Calculated properties

Calculations on ordered Mg₀.₂Cd₀.₈Se₀.₆Te₀.₄ (R3m, rhombohedral) with DFT-PBEsol yield a formation energy of -0.58 eV per atom.
Calculations on NiSi (P6₃/mmc, hexagonal) with DFT-PBE yield a formation energy of -0.02 eV per atom. Experiment gives NiSi (Pnma) a formation enthalpy of -21.41 kcal/mol (298 K).
Calculations on HoSc₃Si₄V₄ (Pm, monoclinic) with DFT-PBE yield a formation energy of -0.55 eV per atom.
Calculations on layered hexagonal NSc with DFT-PBE yield a formation energy of -1.84 eV per atom. As measured, NSc (NaCl type, Fm-3m) has a formation enthalpy of -297.9 kJ/mol (298 K).
Calculations on PbSiC2 (P-4m2) with DFT-PBE yield a formation energy of 0.74 eV per atom.
Calculations on cubic Na₃Sb with PBE+D3(BJ) yield a formation energy of -0.45 eV per atom. Measurements on Na3Sb (P63/mmc) find a formation enthalpy of -219.5 kJ/mol (298 K).
With DFT (r2SCAN), we obtain for InAuPdSb (F-43m) a formation energy of 0.10 eV per atom.
Calculations on AuMg₃ (P6₃/mmc, hexagonal) with revPBE (remark: doubtful: it includes the strain energy of another functional's geometry) yield a formation energy of -0.35 eV per atom.